compound & space group & case & functional & near-Fermi-level density of states (DOS, window half-width ≈ 0.2 eV) [states/eV per atom] \\
\hline
Lu$_{3}$CAs & Cmcm, orthorhombic & lattice fixed to that of Sc$_{3}$CAs & PBEsol & 0.722 \\